Calculated properties

Formula, Symmetry, Case, Method, Electron affinity [eV], measured
β-cristobalite SiO2, I-42d, "(110) surface, 8.8 Å film", rSCAN, 4.35, SiO2 (amorphous): electron affinity = 0.9 eV (298 K)
SnGeO4, I41md, "(110) surface, 4.7 Å film", DFT-HSE06, 5.89, -